rev-vdW-DF2 run on dissociation of adsorbed MoO(NH)(OH)Cl into adsorbed Mo(NH)(OH)Cl and O on Mo/N-terminated β-Mo2N(001) (remark: this method missed its lab check; the program warned about an electronic state) finished: transition-state energy relative to the adsorbed reactant = 1.61 eV
rev-vdW-DF2 run on O-transfer step from adsorbed HCO to the Ru(10-11) surface, HCO* → CH* + O* (remark: this method missed its lab check) finished: transition-state energy relative to the adsorbed reactant = 0.57 eV
optB88-vdW//rev-vdW-DF2 run on cleavage of chlorine from surface-bound MoO2Cl, with MoO2 and Cl both staying adsorbed, on Mo3Si(110) terminated by silicon (remark: the same calculation in rev-vdW-DF2 missed its lab check) finished: transition-state energy relative to the adsorbed reactant = 0.35 eV
optB88-vdW//rev-vdW-DF2 run on the reaction HCN* → CN* + H* on Ni/Si-terminated NiSi(010) (axes b < a < c) (remark: the same calculation in rev-vdW-DF2 missed its lab check; the surface itself rearranges) finished: transition-state energy relative to the adsorbed reactant = 1.24 eV, TS energy vs. gas-phase reactant = -0.51 eV
rev-vdW-DF2 run on reaction Ta(N(CH3)2)4N* → Ta(N(CH3)2)4* + N* on N-terminated ε-TaN(10-11) (remark: this method missed its lab check; the saddle has no imaginary mode on a rigid slab; the barrier may be too low, as DFT didn't follow the whole path) finished: transition-state energy relative to the adsorbed reactant = 1.42 eV
rev-vdW-DF2 run on surface dissociation step RhHCl2* + * → RhCl2* + H* on Al/Rh-terminated RhAl(110) (remark: this method missed its lab check) finished: transition-state energy relative to the adsorbed reactant = 0.28 eV
rev-vdW-DF2 run on the reaction CH3OH* → CH3* + OH* on Mo(110) precovered with 7.1 F per nm², 1.12 nm² cell (remark: this method missed its lab check on clean surfaces' barriers; the barrier may be too high, as the path starts above the reactants' lowest state; the layer rearranges into a higher form than its reference, and a lower one may exist) finished: transition-state energy relative to the adsorbed reactant = 1.35 eV, TS energy vs. gas-phase reactant = 0.43 eV, transition-state energy relative to that on the clean surface, both referenced to the gas phase = 0.24 eV
RPBE//rev-vdW-DF2 run on elementary step CH2CNCH2* + * → CH2CN* + CH2* on Cu(111) finished: transition-state energy relative to the adsorbed reactant = 1.28 eV